First-principles data

Q: What does PBEsol give for a single Mo adatom on Ta(110) with Cr in a quarter of its top layer (remark: the same calculation in r2SCAN+rVV10 missed its lab check on metal adatoms; the added element's arrangement is assumed)?
A: The adsorption energy referenced to the isolated gas-phase atom (negative if bound) is -6.493 eV.

Task: estimate the HSE06+D3(BJ)//r²SCAN+rVV10 result for an Ir adatom on bare AlN(10-10) (remark: the same calculation in r2SCAN+rVV10 missed its lab check on metal adatoms).
Answer: adsorption energy referenced to the isolated gas-phase atom (negative if bound) -3.740 eV